Q: What does MACE-MPA-0 (machine-learned potential) give for Fe<sub>2</sub>CoPt<sub>2</sub>Ni [P4mm, tetragonal] (remark: without LO-TO splitting)?
A: The maximum zone-center phonon frequency (no LO-TO splitting) is 246 1/cm.

Q: What does EAM (force field) give for Pd4Ni [I4/mmm] (remark: without LO-TO splitting)?
A: The maximum zone-center phonon frequency (no LO-TO splitting) is 234 1/cm.

Q: What does SevenNet-l3i5 (machine-learned potential) give for Y2GaAl4Si [Amm2] (remark: doubtful: it relaxed to a cell whose proportions differ from the given one's by over 8%; without LO-TO splitting)?
A: The maximum zone-center phonon frequency (no LO-TO splitting) is 310 1/cm.

Q: What does MACE-MPA-0 (machine-learned potential) give for Ba<sub>3</sub>TaTi<sub>2</sub>O<sub>9</sub> [P-3m1, trigonal] (remark: without LO-TO splitting)?
A: The maximum zone-center phonon frequency (no LO-TO splitting) is 652 1/cm.

Q: What does PET-OMat-S (machine-learned potential) give for MnFe<sub>2</sub>In<sub>3</sub> [Cmmm, orthorhombic] (remark: without LO-TO splitting)?
A: The maximum zone-center phonon frequency (no LO-TO splitting) is 203 1/cm.

Task: estimate the rVV10 result for CuFePb [P4/nmm, tetragonal] (remark: without LO-TO splitting).
Answer: maximum zone-center phonon frequency (no LO-TO splitting) 205 1/cm

Q: What does PET-MAD-S 1.6 (machine-learned potential) give for RhIn2 [Fm-3m] (remark: without LO-TO splitting)?
A: The maximum zone-center phonon frequency (no LO-TO splitting) is 160 1/cm.

Q: What does PET-OMat-S (machine-learned potential) give for ordered In<sub>0.6</sub>Al<sub>0.4</sub>P<sub>0.6</sub>Sb<sub>0.4</sub> [Imm2, orthorhombic] (remark: without LO-TO splitting)?
A: The maximum zone-center phonon frequency (no LO-TO splitting) is 370 1/cm.

Q: What does PBEsol give for ordered HgS<sub>0.25</sub>Se<sub>0.5</sub>Te<sub>0.25</sub> [P4mm, tetragonal] (remark: without LO-TO splitting)?
A: The maximum zone-center phonon frequency (no LO-TO splitting) is 195 1/cm.

Task: estimate the PBEsol result for FeBiO<sub>4</sub> [I4<sub>1</sub>/a, tetragonal] (remark: without LO-TO splitting).
Answer: maximum zone-center phonon frequency (no LO-TO splitting) 645 1/cm

Q: What does MACE-MPA-0 (machine-learned potential) give for NaGaGeO4 [I-4] (remark: without LO-TO splitting)?
A: The maximum zone-center phonon frequency (no LO-TO splitting) is 784 1/cm.

Q: What does SevenNet-0 (machine-learned potential) give for HfVO4 [P4/nmm] (remark: without LO-TO splitting)?
A: The maximum zone-center phonon frequency (no LO-TO splitting) is 689 1/cm.

Task: estimate the PET-OMat-S (machine-learned potential) result for VPt<sub>4</sub>Si<sub>5</sub> [P3m1, trigonal] (remark: without LO-TO splitting).
Answer: maximum zone-center phonon frequency (no LO-TO splitting) 322 1/cm

Q: What does PBEsol give for GdBi<sub>2</sub>O<sub>4</sub>Cl [P4/mmm, tetragonal] (-1% equibiaxial strain in (001)) (remark: without LO-TO splitting)?
A: The maximum zone-center phonon frequency (no LO-TO splitting) is 534 1/cm.

Q: What does PBEsol give for Nb<sub>2</sub>PtSi<sub>2</sub> [Immm, orthorhombic] (remark: without LO-TO splitting)?
A: The maximum zone-center phonon frequency (no LO-TO splitting) is 518 1/cm.

Q: What does MACE-MPA-0 (machine-learned potential) give for InAl3Sb2As2 [R3m] (remark: without LO-TO splitting)?
A: The maximum zone-center phonon frequency (no LO-TO splitting) is 323 1/cm.